crystal & space group & case & functional & remark & result \\
\hline
hexagonal MgBaGeO$_4$ & P6$_3$ & - & r2SCAN & - & magnetic moment 0.00 μB per atom \\
tetragonal MnNiN & P4/mmm & - & r2SCAN & - & ΔH$_f$ -0.37 eV atom⁻¹ \\
tetragonal Ra$_4$Sb$_2$O & I4mm & - & HSE06 & - & calculated energy band gap 1.21 eV \\
tetragonal BaYMgO$_5$B & P4bm & - & HSE06 & - & calculated smallest direct gap 5.60 eV \\
Ruddlesden-Popper ZrBa$_2$O$_4$ & - & - & r2SCAN & - & volumetric mass density 6.02 g/cm^3; ΔE vs. competing phases -9 meV per atom; cohesive energy 6.40 eV atom⁻¹ \\
tetragonal SrSiO$_3$ & I$\bar{4}$ & - & r2SCAN & - & magnetic moment 0.00 μB per atom \\
tetragonal Fe$_2$Ba$_3$O$_5$F$_2$ & I4/mmm & - & r2SCAN & - & calculated smallest direct gap 1.83 eV \\
tetragonal Sr$_2$BaSiO$_5$ & I4/mcm & - & r2SCAN & - & mean atomic volume 14.9 Å³/atom \\
Ba2Co2O5 & P4/mmm & - & r2SCAN & - & ΔH$_f$ -1.97 eV atom⁻¹ \\
Heusler Co2MnSb & Fm-3m & double counting: fixed, kelvin: 600 & PBEsol+DMFT at 600 K with a fixed double counting, paramagnetic & - & PM-state E$_{gap}$ (DMFT) 0.0 eV; largest persistent on-site moment along one axis in the paramagnetic DMFT solution 3.6 μ_B; maximum DMFT instantaneous local moment √⟨m_z²⟩ 3.74 μ_B \\
PrMnSiH & P4/nmm & - & r2SCAN & 4f moments left out & maximum on-site magnetic moment 3.56 μ_B; saturation magnetic polarisation J$_s$ 0.00 T; absolute spin polarisation at the Fermi level 0.0 %; E(lowest non-FM order) − E(FM) -230 meV per magnetic atom \\
tetragonal Co$_4$Mn$_2$SiB & P4/mmm & - & r2SCAN & - & strain ε of the best symmetry-retaining coincidence lattice with Si(001) 0.1 %; minimum matching area on Si(001) within 2% lattice mismatch 15 Å²; misfit strain for the best simple symmetry-preserving match to Si(001) 0.1 %; in-plane strain for the best simple epitaxial match to the silicon (001) substrate 0.1 % \\
tetragonal Co$_2$NiMg$_2$Se$_5$ & P$\bar{4}$m2 & - & r2SCAN & - & magnetic moment 0.80 μB per atom \\
cubic MnK$_2$Cl$_6$ & Fm$\bar{3}$m & - & r2SCAN+U & - & maximum on-site magnetic moment 3.16 μ_B; saturation magnetic polarisation J$_s$ 0.00 T; E(lowest non-FM order) − E(FM) -4 meV per magnetic atom \\
trigonal FeMg$_3$Ca$_2$As$_4$ & P3m1 & - & r2SCAN & - & volumetric mass density 3.75 g/cm^3; cohesive energy 3.49 eV atom⁻¹ \\
tetragonal Fe$_2$Ba$_3$O$_5$Br$_2$ & I4/mmm & - & r2SCAN & - & calculated smallest direct gap 1.92 eV \\
HfVOs2P2 & P-62m & - & r2SCAN & - & volumetric mass density 13.06 g/cm^3; ΔE vs. competing phases 49 meV per atom; cohesive energy 6.42 eV atom⁻¹ \\
Lu3Zn2P3O2 & P3m1 & - & HSE06 & - & calculated smallest direct gap 1.95 eV \\
tetragonal CrO & P4/mmm & - & r2SCAN & - & ΔH$_f$ -1.77 eV atom⁻¹ \\
Mn4Ru2TlTe2 & I4/mmm & - & r2SCAN & - & volumetric mass density 7.96 g/cm^3; ΔE vs. competing phases 49 meV per atom; cohesive energy 3.84 eV atom⁻¹; electronic DOS g(E$_F$) 0.40 per eV per atom \\
tetragonal Cr$_2$Mn$_2$Be$_5$S$_9$ & I$\bar{4}$m2 & - & r2SCAN & - & volumetric mass density 2.98 g/cm^3; ΔE vs. competing phases 55 meV per atom; cohesive energy 4.36 eV atom⁻¹ \\
tetragonal Mo$_2$MnCl$_6$ & P4$_2$/mmc & - & r2SCAN+U & - & volumetric mass density 3.41 g/cm^3; ΔE vs. competing phases 237 meV per atom \\
L21 AlFeCo$_2$ & - & - & r2SCAN & - & mean atomic volume 11.3 Å³/atom \\
tetragonal CoSrO$_2$ & P4/nmm & - & r2SCAN & - & ΔH$_f$ -1.83 eV atom⁻¹ \\
rhombohedral MoSr$_3$ON$_3$F & R3m & - & HSE06 & - & calculated energy band gap 3.27 eV \\
tetragonal PtFe$_6$MnN$_2$ & P4/mmm & transition: Curie & PBE linear response & - & θ$_{CW}$ (linear response) 920 K \\
trigonal MnCoLaO$_6$ & P312 & - & r2SCAN & - & volumetric mass density 5.39 g/cm^3; cohesive energy 5.33 eV atom⁻¹ \\
NaMn2FeO4 & I-42m & - & r2SCAN & - & mean atomic volume 12.9 Å³/atom \\
tetragonal SrRaB$_2$O$_5$ & P4/nbm & - & r2SCAN & - & volumetric mass density 5.85 g/cm^3; ΔE vs. competing phases 60 meV per atom; cohesive energy 6.22 eV atom⁻¹ \\
tetragonal BaLi$_2$Cl$_4$ & I422 & - & HSE06 & - & calculated energy band gap 6.61 eV \\
ThMn2Si2 & I4/mmm & - & r2SCAN & - & strain ε of the best symmetry-retaining coincidence lattice with Fe(001) 0.3 %; minimum matching area on Fe(001) within 2% lattice mismatch 16 Å²; misfit strain for the best simple symmetry-preserving match to Fe(001) 0.3 %; in-plane strain for the best simple epitaxial match to the iron (001) substrate 0.3 % \\
rhombohedral CrFe$_3$O$_6$ & R32 & - & r2SCAN+U & - & ΔH$_f$ -1.86 eV atom⁻¹ \\